Simulation summary

compound  symmetry  case  functional  result
SnCuO2  Cm  2D slab, 1 layer thick  PBE+rVV10L  DOS at the Fermi level 0.278 states/eV per atom
CdAl2HfO6  P-3m1  point defect Zn_Cd, sublattice concentration 1/4  MACE-MPA-0 (machine-learned potential)  substitutional energy -0.35 eV